Simulation summary

HSE06 on r²SCAN geometries predicts that an O atom (bonded to 1 In, 1 Ga and 2 Zn; 3.64 Å from the defect) at interstitial H (charge +1; as a hydroxyl; nearest metals Ga at 2.3 Å, In at 2.5 Å, In at 2.8 Å, In at 3.1 Å and Zn at 3.2 Å) in amorphous InGaZnO4 (cooled at 3 K/ps) (remark: such values missed their lab check; a learned potential made the glass; the sign means little, as η is near 1) has a ¹⁷O QCC (C_Q) of -3.08 MHz.